Computed values

When the reaction MoOCl4 → MoCl4* + O* at a full inhibitor layer of aniline (bound by aniline → C6H6N* + ½ H2; 2.6 per nm²) on Mo (110), bare (1.54 nm² surface unit cell) is calculated with r2SCAN+rVV10 (remark: not checked against measurements; from a constrained structure, not a true saddle; the adsorbed precursor is ionized, so this holds only at about one per cell), the activation barrier (from the adsorbed state) is 1.39 eV.

When Sb substituting for Zn in OZn (charge +2, spin 1/2, about C3v symmetry, nucleus: Zn with 4 O at 1.96 to 2.05 Å, 5.16 Å from the atom with the most spin) is calculated with DFT-HSE06 (remark: this charge is never the stable one; the isotropic part lacks core polarization), the isotropic ⁶⁷Zn hyperfine coupling a is 2.23 MHz and the axial ⁶⁷Zn hyperfine coupling b (A∥ = a + 2b) is 0.23 MHz.

We ran r2SCAN on r2SCAN+rVV10 geometries on an O atom (bonded to N, and to Si of the surface) of intact adsorbed Co(CO)3(NO) on clean CoSi2(111) with the surface stacking sequence Si/Co/Si (surface coverage 0.91 nm⁻²) (remark: at best metastable, as a reacted form is lower) and found that its Bader charge of O (ground state) is -0.91 e, its Bader charge of O (with the core hole, counting its charge) is -0.60 e and its adsorbate's gain of Bader electrons with the core hole (which overstates the charge transfer) is 0.66.

When a defect pair of a Ga monovacancy and interstitial H in monoclinic Ga2O3 (charge -1, spin 1/2, on the Ga site with 4 O at a mean 1.84 Å, about Cs symmetry, nucleus: Ga with 6 O at 1.92 to 2.09 Å, 1.98 Å from the atom with the most spin, mean of 2 alike) is calculated with DD-PBE0 on HSE06 geometries, the quadrupole coupling eQVzz/h of ⁶⁹Ga is 11.6 MHz and the net spin on the atom (in its Voronoi cell) is -0.007 electrons.

We ran LDA on r2SCAN+rVV10 geometries on a free-standing (101) film of 8 cation layers cut from polar orthorhombic (Pca21) ZrO2 (polar axis c, with 4 H2O taken up on each face and 1 × (H⁺ taken off on the positive face and H⁺ added on the negative face) per 37 Å² cell) (remark: not checked against measurements; some molecules are loosely bound and turn easily; sensitive to the arrangement of H) and found that its vacuum level at the polarization's positive face minus that at its negative face is 1.24 eV.

We ran PBEsol ΔSCF on r2SCAN+rVV10 geometries on an O atom (in C5O5W; bonded to C, and to Ru of the surface; O-C 1.21 Å, O-surface Ru 2.28 Å) of reacted W(CO)6 (split into C5O5W (on Ru) and CO (on Ru)) on bare (0001)-oriented ruthenium surface (surface coverage 0.99 nm⁻²) (remark: its lab check passed, but had no case like this; other products may be lower) and found that its core-level O 1s binding energy (from the Fermi level, calibrated to one measured line) is 531.43 eV.

When Mg substituting for Si in alpha-quartz O2Si (P3_221) (charge -1, spin 1/2, about C1 symmetry, nucleus: Mg with 4 O at 1.84 to 2.01 Å, part of the defect, 2.01 Å from the atom with the most spin) is calculated with DFT-HSE06 (remark: HSE06, which gave the structure, may spread the hole too far), the quadrupole coupling eQVzz/h of ²⁵Mg is 18.1 MHz, the field-gradient asymmetry η is 0.31, the net spin on the atom (in its Voronoi cell) is -0.007 electrons, the net s spin on the atom (in its PAW sphere) is -0.001 electrons, the net p spin on the atom (in its PAW sphere) is -0.002 electrons and the net d spin on the atom (in its PAW sphere) is -0.001 electrons.

When NiClBr⁻(g) → NiCl(g) + Br⁻(g) is calculated with ωB97M-V//ωB97X-D3(BJ) (remark: not checked against measurements; an electronic state is unsure), the dissociation energy at 0 K is 2.93 eV.